Calculated properties

Compound	Space group	Case	Theory	Magnetization M [Bohr magnetons per atom]
cubic ThFe₂	#227	spins ferromagnetic	WC	0.94
cubic MnS₂	#205	-	PW91	0.33
orthorhombic FeVAs₂	#31	-	LDA (VWN)	0.50
orthorhombic MnTe	#63	-3% uniaxial strain along [010], other dimensions held	DFT (PBEsol)	0.00